{"formula": "hexagonal TiB2", "sg": "P6/mmm", "case": "(10-10) slab, AlB2-type structure, 15.7 Å thick slab, stepped surface, 3.02 × 6.45 Å cell, Ti atom 2.46 Å below the topmost atom", "xc": "r2SCAN meta-GGA", "remark": "r2SCAN probably overstates the clean faces' magnetism", "Bader charge [e]": 1.54, "shortest titanium-boron distance [angstrom]": 2.376}
{"formula": "LiNbO3", "sg": "R3c", "case": "(10-11) surface, LiNbO3-type structure, 16.9 Å slab, with a stepped cut in a cell of 5.50 × 9.11 Å at 94°, on one of the slab's two faces, for the Li atom 1.09 Å below the outermost atom", "xc": "r2SCAN meta-GGA", "remark": "may depend on the slab's thickness; the slab may have begun to change phase, so it may depend on the thickness", "Bader charge [e]": 0.91, "shortest lithium-oxygen distance [angstrom]": 1.936}
{"formula": "hexagonal TaN", "sg": "P-6m2", "case": "(11-20) slab, WC-type, stepped cut, slab 16.1 Å, a × b = 2.88 × 10.17 Å, one face, highest-lying N atom", "xc": "r2SCAN meta-GGA", "remark": "r2SCAN probably overstates the clean faces' magnetism", "Bader charge [e]": -1.52, "shortest nitrogen-tantalum distance [angstrom]": 1.981, "magnetic moment on the atom [μ_B]": 0.00}
{"formula": "hexagonal AlN", "sg": "P6_3mc", "case": "(0001) slab, structure: wurtzite, slab: 19.9 Å, cut: stepped, surface cell: 6.21 × 6.21 Å, cell angle: 60°, site: N on one of the two faces, depth below the outermost atom: 0.83 Å", "xc": "r2SCAN meta-GGA", "remark": "may depend on the slab's thickness", "Bader charge [e]": -2.37, "shortest nitrogen-aluminum distance [angstrom]": 1.862}